* Ru(101̄5) with adsorbed CH₃OH: detailed balance with unit sticking on optB88-vdW//rev-vdW-DF2 (remark: the same calculation in rev-vdW-DF2 missed its lab check on binding energies) log10 k_des (s⁻¹) at 200 °C 5.7, log10 k_des (s⁻¹) at 300 °C 7.4, log10 k_des (s⁻¹) at 400 °C 8.6
* vacuum-separated Hf₀.₅Zr₀.₅O₂ (100) slab containing 7 cation planes and constructed from the antipolar orthorhombic structure (space group Pbca), hkl relative to a 10.0 Å × 5.2 Å × 5.1 Å cell, alternating Hf and Zr cation planes, unpassivated: HSE06 on r²SCAN+rVV10 geometries (remark: not checked against measurements; the k-mesh can miss a band edge) EEA from the bulk CB edge on the high-vacuum-level side of the film 3.05 eV, EA (bulk band edge, lower-vacuum-level surface) 2.91 eV
* hexagonal lanthanum(III) oxide, V_La defect, μ_tot(q = 0) = 1 μB, μ_tot(q = -1) = 0 μB, q = -1 in a metastable atomic configuration: r2SCAN meta-GGA (remark: the same atoms are lower as another defect; this method missed its lab check) transition level ε(-/0) measured from the VBM 0.43 eV, transition level ε(-/0) measured down from the CBM 3.80 eV
* OH-terminated amorphous SiO₂ (4.1 OH nm⁻²), reaction C5H15N2OSi* + H* → C5H16N2OSi at a full inhibitor layer of tris(dimethylamino)(methyl)silane (bound by SiMe(NMe2)3 + H* → SiC5H15N2* + C2H7N; 1.4 per nm²), 1.45 nm² supercell: transition-state theory on HSE06-D3(BJ)//r²SCAN+rVV10 (remark: r2SCAN+rVV10 missed its lab check on layers' densities and losses; no saddle was found; one patch of a glass that a learned potential made; the slab has a lower form; with estimated vibrations) log10 of the net rate per site in s⁻¹ at 150 °C, for this reaction in the absence of competing ones -39.6, log10 of the net rate per site in s⁻¹ at 250 °C, for this reaction in the absence of competing ones -28.2, log10 of the net rate per site in s⁻¹ at 350 °C, for this reaction in the absence of competing ones -20.5, log10 of the net rate per site in s⁻¹ at 450 °C, for this reaction in the absence of competing ones -15.0
* WSi2 (I4/mmm), C11b structure, in tension along [100], other stresses relaxed: DFT (PBEsol) (remark: past the first instability in r2SCAN) true stress at 14.2% elongation 36.2 GPa, true stress at 15% elongation 35.8 GPa, true stress at 15.6% elongation 35.4 GPa, true stress at 16.2% elongation 34.2 GPa, true stress at 17.5% elongation 31.6 GPa
* TiCpCl2 adsorbed on Al-terminated γ-TiAl(110): optB88-vdW//rev-vdW-DF2 (remark: the same calculation in rev-vdW-DF2 missed its lab check) formation energy taking Ti(s), CH₄(g), HCl(g) and H₂(g) as the reference states 0.48 eV
* Co-substituted polar orthorhombic Hf₀.₅Zr₀.₅O₂ with Co on 6.25% of cation sites and 3.12% of the O sites vacant to compensate it, zero stress, single Hf₁₅Zr₁₅Co₂O₆₂ SQS, single domain, axis 1 ∥ long axis, axis 3 ∥ P (fluorite reference): DFT (PBEsol) (remark: not checked against measurements; the gap is narrow, which makes responses unsure) piezoelectric charge coefficient (d33) -1.3 pm/V, piezoelectric charge coefficient (d31) -0.8 pm/V, piezoelectric charge coefficient (d32) -2.6 pm/V, piezoelectric charge coefficient (d15) 0.2 pm/V, piezoelectric charge coefficient (d24) 9.4 pm/V, effective piezoelectric coefficient d33,f of a clamped film along c -2.44 pm/V
* monoclinic gallia, (C_O–Hᵢ) defect complex, charge +3, at a 3-fold site of O, C1 but nearly Cs symmetry, local vibrational mode: the 5th highest of 5: r2SCAN meta-GGA (remark: may lie within the host's longitudinal optical band) KE(defect C)/KE(mode) 0.51, fraction of the mode's kinetic energy on one O atom 1.46 Å from the defect C atom 0.17, fraction of the mode's kinetic energy on one O atom 1.45 Å from the defect C atom 0.16
* H loss from adsorbed cyclopentadienyl to give cyclo[CCHCHCHCH]* and H* on Si-terminated CoSi₂(111): r²SCAN+rVV10//rev-vdW-DF2 (remark: the same calculation in rev-vdW-DF2 missed its lab check) intrinsic activation energy of the surface step, from the adsorbed reactant 0.95 eV
* (Mg, Hf)-codoped w-GaN with Mg on 8.33% and Hf on 8.33% of cation sites, (0001) thin film under +2% biaxial strain, one quasirandom Ga₄₀Mg₄Hf₄N₄₈ supercell, monodomain state: DFT-LDA (remark: not checked against measurements) piezoelectric coefficient e33 1.63 C m⁻², piezoelectric coefficient e31 -0.36 C m⁻², piezoelectric coefficient e15 -0.21 C m⁻², effective piezoelectric stress coefficient e31,f of a clamped film -0.94 C m⁻²
* Si–O bond cleavage in Si(OSiH₃)₂(OH)-OSiH₃ (a cluster model of SiO₂) by aqueous NH₂OH attacking through its O atom, associative pathway, 3 additional explicit waters, etchant concentration 1 mol/L: ωB97M-V/C-PCM//B3LYP-D4 (remark: this method missed its lab check; in ωB97M-V/SMD it lies below a neighboring minimum, so is no barrier from that side) G(TS2) − G(separated reactants) for H transfer at 25 °C 92.9 kJ/mol, ΔG(TS3, Si–O cleavage) vs. separated reactants at 25 °C 89.1 kJ/mol
* amorphous Ga-Zn mixed oxide with a molar Ga-to-Zn ratio of 2:1, O atom (bonded to 2 Ga and 1 Zn; 3.12 Å from the defect) at an O vacancy holding one H (charge +1; as H on metal; the missing O was bonded to 3 Ga; nearest metals Ga at 1.8 Å, Ga at 2.0 Å, Ga at 2.3 Å, Ga at 3.3 Å and Zn at 3.4 Å): HSE06 on r²SCAN geometries (remark: such values missed their lab check; a learned potential made the glass) ¹⁷O QCC (C_Q) 6.11 MHz
* single Ga atom on freestanding 1T-HfS₂ monolayer with one S vacancy in the top S layer: RPBE on r²SCAN+rVV10 geometries (remark: the same calculation in r2SCAN+rVV10 missed its lab check) binding energy at the global-minimum site with respect to the free atom, positive if bound 1.83 eV, relative energy of the permeation transition state (reference: isolated atom) 0.84 eV, lowest-energy-site energy with respect to an adatom on the pristine monolayer 0.00 eV, energy difference between the penetration transition state and an adatom on the pristine sheet, positive if the transition state is higher 2.66 eV
* rutile stannic oxide (#136), Se_O defect: r²SCAN with HSE06 band edges 0–0 transition energy for hole capture starting from charge state 0 1.50 eV, relaxation energy for hole capture in charge state 0 0.64 eV, mean energy of the phonons coupled to hole capture by a centre of charge 0 48 meV, Huang–Rhys factor (lower bound) for hole capture in the 0 charge state 13.2, classical NMP hole-capture barrier (initial charge state 0) 0.30 eV, free-to-bound emission linewidth at 300 K (hole capture in charge state 0) 0.48 eV
* initially clean TiN(100) after adsorption of 1.4 Br atoms per nm², reaction 1/2 Br2(g) → Br(surface), 0.71 nm² surface cell: rev-vdW-DF2//r²SCAN+rVV10 (remark: not checked against measurements) mean reaction energy between zero coverage and this coverage -2.20 eV
* Bi_6 on tetragonal W₂N (β-Mo₂N type), clean (001) surface, most stable structure located, not reacted with the substrate: DFT (PBEsol) (remark: the same calculation in r2SCAN+rVV10 missed its lab check; a larger cell may hold a lower, longer shape; the surface is metastable, as it has a lower form) energy gain per atom on clustering of isolated adatoms (positive if clustering is favorable) -0.45 eV, binding energy of one atom to the rest of the adsorbed cluster, relative to an isolated adatom (positive if bound) -0.25 eV, cluster binding energy per atom with respect to atoms in vacuum (> 0 if bound) 4.36 eV, energy to split into supported clusters of 3 and 3 atoms 0.70 eV